Calculated properties

Calculations on Ca substituting for Zr paired with Si substituting for Zr in m-ZrO$_{2}$ (charge state -1, total spin 1/2, approximate point group C1) with HSE06 (remark: this charge is never the stable one) yield a total net spin on calcium atoms of 0.01 electrons, a total net spin on oxygen atoms of 1.02 electrons, a total net spin on silicon atoms of 0.00 electrons and a total net spin on zirconium atoms of -0.02 electrons. Calculations on Ca substituting for Ga paired with interstitial F in wurtzite GaN (charge state -1, total spin 1/2, approximate point group C1) with DD-PBE0 on HSE06 geometries yield a total net spin on calcium atoms of 0.03 electrons, a total net spin on fluorine atoms of 0.04 electrons, a total net spin on gallium atoms of -0.01 electrons and a total net spin on nitrogen atoms of 0.94 electrons.